Relaxed structures from a DFT study of Y(EtCp)3 adsorbed on hydroxylated α-Al2O3(0001), with 15.3 bridging OH per nm²

They can include metastable forms and reference structures, such as a clean host or a free molecule. Learned potentials proposed many of the starting structures, and made any amorphous part.

A slab (Al49C21H48O84Y), relaxed in r2SCAN+rVV10 with the first 35 atoms held:
203
Lattice="12.5758 0 0 -6.2879 10.891 0 0 0 31" pbc="T T F"
Al 0.001 0 5
Al 8.085 1.556 5
Al 3.594 3.112 5
Al -0.897 4.668 5
Al 7.187 6.224 5
Al 2.696 7.78 5
Al -1.796 9.335 5
O 11.002 0.59 5.137
O 1.299 1.069 5.137
O 3.871 1.453 5.137
O 6.511 2.146 5.137
O 9.383 2.625 5.137
O -0.621 3.009 5.137
O 2.019 3.702 5.137
O 4.892 4.181 5.137
O 7.464 4.565 5.137
O -2.472 5.258 5.137
O 0.401 5.737 5.137
O 2.972 6.121 5.137
O 5.612 6.814 5.137
O -4.091 7.293 5.137
O -1.519 7.677 5.137
O 1.121 8.369 5.137
O 3.994 8.848 5.137
O 6.565 9.233 5.137
O -3.37 9.925 5.137
O -0.498 10.404 5.137
O 2.074 10.789 5.137
Al 5.391 1.038 6.002
Al 0.899 2.594 6.002
Al 8.984 4.149 6.002
Al 4.492 5.705 6.002
Al 0.001 7.261 6.002
Al -4.49 8.817 6.002
Al 3.594 10.373 6.002
Al 2.696 0.519 6.28
Al 10.78 2.075 6.281
Al 6.289 3.631 6.281
Al 1.797 5.187 6.28
Al -2.694 6.742 6.281
Al 5.391 8.298 6.282
Al 0.899 9.854 6.281
O 4.276 0.065 7.28
O 6.79 0.559 7.279
O 9.598 0.932 7.28
O -0.217 1.621 7.282
O 2.297 2.114 7.276
O 5.107 2.489 7.277
O 7.868 3.177 7.281
O 10.382 3.67 7.277
O 0.614 4.044 7.278
O 3.377 4.733 7.28
O 5.89 5.227 7.279
O 8.699 5.6 7.279
O -1.114 6.29 7.279
O 1.4 6.783 7.278
O 4.209 7.157 7.279
O 6.97 7.844 7.282
O -3.092 8.338 7.278
O -0.283 8.712 7.279
O 2.479 9.401 7.282
O 4.992 9.894 7.28
O -4.775 10.267 7.279
Al 3.595 3.109 8.147
Al -0.898 4.667 8.149
Al 8.087 1.555 8.153
Al 7.188 6.221 8.154
Al 2.697 7.778 8.15
Al -1.795 9.334 8.15
Al -6.287 10.889 8.152
Al 5.389 1.038 8.611
Al 0.894 2.593 8.611
Al 8.98 4.149 8.614
Al 4.491 5.704 8.611
Al -0.002 7.263 8.61
Al -4.494 8.816 8.611
Al 3.591 10.375 8.614
O 8.361 0.12 9.468
O 11.185 0.477 9.474
O 1.112 0.962 9.464
O 3.868 1.675 9.458
O 6.694 2.033 9.47
O 9.197 2.519 9.466
O -0.624 3.232 9.466
O 2.203 3.588 9.463
O 4.706 4.074 9.466
O 7.461 4.788 9.466
O -2.287 5.15 9.461
O 0.214 5.632 9.461
O 2.971 6.346 9.461
O 5.795 6.7 9.472
O 8.297 7.187 9.468
O -1.519 7.9 9.464
O 1.304 8.259 9.471
O 3.807 8.744 9.47
O 6.563 9.454 9.466
O -3.186 9.811 9.465
O -0.683 10.299 9.467
Al 2.697 0.515 10.383
Al 10.78 2.075 10.4
Al 6.288 3.628 10.394
Al 1.798 5.186 10.376
Al -2.694 6.741 10.386
Al 5.391 8.295 10.389
Al 0.899 9.854 10.391
Al 12.556 0.016 10.723
Al 8.064 1.577 10.723
Al 3.573 3.126 10.714
Al -0.92 4.686 10.717
Al 7.165 6.241 10.728
Al 2.672 7.8 10.721
Al -1.818 9.355 10.721
O 6.939 0.444 11.612
O 9.603 1.105 11.578
O -0.412 1.541 11.626
O 2.446 1.993 11.598
H 0.342 2.156 11.618
O 5.108 2.656 11.568
O 7.663 3.098 11.629
O -2.056 3.566 11.593
H 8.418 3.711 11.642
O 0.627 4.212 11.56
O 3.172 4.656 11.615
O 6.039 5.11 11.616
H 3.93 5.265 11.643
O 8.709 5.768 11.568
O -1.313 6.213 11.623
O 1.545 6.665 11.603
H -0.564 6.834 11.631
O 4.211 7.321 11.571
O 6.762 7.764 11.633
O -2.943 8.222 11.608
O -0.278 8.88 11.575
O 2.273 9.319 11.637
O 5.144 9.777 11.618
O -4.766 10.429 11.567
O -2.221 10.874 11.625
H 4.814 0.604 11.656
H 7.517 8.377 11.65
H 3.025 9.935 11.66
H 7.333 0.17 12.444
H 2.83 1.714 12.435
H 6.429 4.812 12.441
H 1.948 6.382 12.426
H -2.554 7.937 12.438
H 5.547 9.481 12.438
H 9.753 1.381 12.482
H 5.249 2.878 12.489
H -1.766 3.367 12.488
H 0.776 4.485 12.465
H 8.885 5.998 12.479
H 4.377 7.577 12.478
H -0.13 9.172 12.475
H -4.571 10.679 12.47
H 2.624 3.557 13.508
H -0.129 2.789 13.699
H 11.176 0.671 13.943
H -0.439 5.47 13.872
H 2.437 8.11 14.052
C 2.809 3.157 14.496
H 2.307 6.388 14.451
H 1.477 1.374 14.632
C -0.506 3.336 14.552
C -0.62 4.746 14.658
H 9.661 1.054 14.781
C 10.646 0.593 14.897
C 2.572 7.376 14.852
C 2.228 2.007 15.082
H 3.633 7.335 15.108
H 4.21 10.423 15.113
H 4.373 4.543 15.255
C 3.742 3.681 15.422
C -0.965 2.754 15.754
H 0.674 7.838 15.764
C -1.182 5.036 15.92
C 11.433 1.285 16.013
H -0.178 0.778 16.117
C 1.717 7.708 16.073
H -1.441 6.018 16.277
C 2.769 1.839 16.378
Y 1.301 4.124 16.435
H 2.034 8.679 16.473
C 3.714 2.876 16.578
C -1.368 3.819 16.608
H -4.446 10.878 16.867
H 10.918 1.155 16.969
H 3.908 6.005 17.133
C 1.777 6.667 17.154
C 2.392 0.783 17.375
H 4.314 3.016 17.465
H -1.809 3.702 17.589
C 2.919 5.924 17.557
H 3.294 0.321 17.787
C 0.712 6.272 17.996
H -0.29 6.67 17.965
H 0.628 1.811 18.146
C 1.546 1.34 18.524
C 2.546 5.064 18.608
C 1.171 5.268 18.872
H 2.101 2.088 19.092
H 3.199 4.386 19.136
H 1.23 0.557 19.217
H 0.587 4.776 19.637

A slab (Al49C21H48O84Y), relaxed in r2SCAN+rVV10 with the first 35 atoms held:
203
Lattice="12.5758 0 0 -6.2879 10.891 0 0 0 31" pbc="T T F"
Al 0.001 0 5
Al 8.085 1.556 5
Al 3.594 3.112 5
Al -0.897 4.668 5
Al 7.187 6.224 5
Al 2.696 7.78 5
Al -1.796 9.335 5
O 11.002 0.59 5.137
O 1.299 1.069 5.137
O 3.871 1.453 5.137
O 6.511 2.146 5.137
O 9.383 2.625 5.137
O -0.621 3.009 5.137
O 2.019 3.702 5.137
O 4.892 4.181 5.137
O 7.464 4.565 5.137
O -2.472 5.258 5.137
O 0.401 5.737 5.137
O 2.972 6.121 5.137
O 5.612 6.814 5.137
O -4.091 7.293 5.137
O -1.519 7.677 5.137
O 1.121 8.369 5.137
O 3.994 8.848 5.137
O 6.565 9.233 5.137
O -3.37 9.925 5.137
O -0.498 10.404 5.137
O 2.074 10.789 5.137
Al 5.391 1.038 6.002
Al 0.899 2.594 6.002
Al 8.984 4.149 6.002
Al 4.492 5.705 6.002
Al 0.001 7.261 6.002
Al -4.49 8.817 6.002
Al 3.594 10.373 6.002
Al 2.695 0.519 6.281
Al 10.78 2.075 6.281
Al 6.289 3.631 6.281
Al 1.797 5.187 6.281
Al -2.694 6.742 6.281
Al 5.391 8.299 6.281
Al 0.899 9.854 6.28
O 4.274 0.065 7.281
O 6.788 0.559 7.277
O 9.598 0.933 7.278
O -0.217 1.621 7.28
O 2.297 2.115 7.277
O 5.105 2.489 7.278
O 7.868 3.177 7.281
O 10.381 3.67 7.279
O 0.614 4.044 7.279
O 3.378 4.734 7.279
O 5.891 5.227 7.279
O 8.7 5.601 7.28
O -1.115 6.288 7.282
O 1.399 6.781 7.278
O 4.208 7.156 7.28
O 6.97 7.844 7.282
O -3.093 8.338 7.279
O -0.284 8.711 7.279
O 2.479 9.4 7.279
O 4.993 9.894 7.279
O -4.775 10.267 7.279
Al 8.086 1.553 8.148
Al 3.593 3.111 8.148
Al 0.002 -0.001 8.152
Al -0.897 4.665 8.153
Al 7.189 6.222 8.151
Al 2.696 7.778 8.15
Al -1.796 9.333 8.151
Al 5.385 1.037 8.611
Al 0.895 2.593 8.613
Al 8.981 4.148 8.612
Al 4.489 5.707 8.611
Al -0.003 7.26 8.611
Al -4.494 8.818 8.614
Al 3.592 10.372 8.611
O 8.359 0.118 9.458
O 11.184 0.477 9.469
O 1.111 0.961 9.463
O 3.867 1.676 9.465
O 6.692 2.033 9.466
O 9.196 2.517 9.466
O -0.624 3.232 9.466
O 2.204 3.595 9.46
O 4.705 4.076 9.464
O 7.462 4.789 9.463
O -2.291 5.144 9.471
O 0.212 5.631 9.468
O 2.972 6.343 9.465
O 5.795 6.702 9.473
O 8.297 7.188 9.469
O -1.522 7.898 9.464
O 1.305 8.255 9.465
O 3.808 8.743 9.467
O 6.563 9.454 9.468
O -3.189 9.811 9.473
O -0.685 10.296 9.463
Al 2.693 0.517 10.398
Al 10.779 2.071 10.393
Al 6.288 3.629 10.381
Al 1.796 5.185 10.386
Al -2.694 6.739 10.387
Al 5.39 8.297 10.392
Al 0.9 9.85 10.383
Al 12.553 0.02 10.722
Al 8.063 1.569 10.715
Al 3.569 3.129 10.715
Al -0.921 4.685 10.727
Al 7.163 6.244 10.723
Al 2.673 7.799 10.721
Al -1.816 9.351 10.721
O 6.935 0.436 11.595
H 4.83 0.602 11.618
O 9.599 1.098 11.569
O -0.422 1.542 11.627
O 2.424 2.01 11.579
H 0.333 2.155 11.638
O 5.11 2.657 11.569
O 7.662 3.097 11.618
O -2.047 3.554 11.614
H 8.42 3.706 11.647
O 0.623 4.213 11.568
O 3.176 4.654 11.628
O 6.04 5.107 11.609
H 3.926 5.274 11.638
O 8.702 5.767 11.574
O -1.322 6.208 11.631
O 1.547 6.666 11.608
H -0.567 6.821 11.648
O 4.211 7.323 11.577
O 6.763 7.762 11.638
O -2.939 8.22 11.618
O -0.275 8.873 11.566
O 2.269 9.317 11.625
O 5.142 9.778 11.613
O -4.771 10.441 11.579
O -2.21 10.875 11.622
H 7.514 8.379 11.664
H 3.015 9.94 11.657
H 7.307 0.166 12.44
H -1.66 3.259 12.441
H 6.45 4.822 12.429
H 1.937 6.382 12.438
H -2.527 7.92 12.432
H 5.54 9.504 12.442
H 9.743 1.326 12.487
H 2.678 1.82 12.487
H 5.24 2.944 12.473
H 0.795 4.446 12.48
H 8.861 6.045 12.476
H 4.357 7.621 12.475
H -0.077 9.121 12.469
H -4.628 10.727 12.482
H 6.926 2.018 13.509
H 4.173 1.065 13.682
H 3.738 3.726 13.849
H -3.348 9.78 13.918
H 6.253 6.55 14.244
C 3.76 1.593 14.529
C 7.097 1.621 14.5
H 5.916 4.845 14.535
C 3.577 2.996 14.633
H -0.425 10.655 14.57
H -4.863 10.107 14.776
C -3.86 9.684 14.879
C 6.569 0.428 15.049
C 6.356 5.748 14.979
H 7.422 5.558 15.123
H -3.965 8.618 15.098
H 8.569 3.071 15.322
C 7.979 2.175 15.458
C 3.314 0.991 15.727
C 2.99 3.26 15.889
C -3.083 10.406 15.984
H 4.61 6.288 16.125
H -2.094 9.942 16.065
H 2.686 4.231 16.245
C 5.669 6.078 16.305
C 7.094 0.259 16.351
Y 5.501 2.458 16.439
C 7.976 1.341 16.593
C 2.85 2.036 16.575
H 6.098 7.003 16.708
H -0.023 9.235 16.768
H -3.573 10.248 16.949
H 7.957 4.475 17.29
C 5.782 4.979 17.323
C 0.486 10.039 17.308
H 8.552 1.491 17.494
H 2.408 1.898 17.553
C 6.971 4.294 17.692
H 1.414 9.608 17.698
H 4.963 0.043 18.131
C 4.74 4.457 18.121
H 3.711 4.779 18.096
C -0.38 10.499 18.482
C 6.651 3.347 18.685
C 5.261 3.433 18.938
H 6.424 0.362 19.078
H -0.645 9.671 19.143
H 7.346 2.689 19.182
H 4.707 2.853 19.662
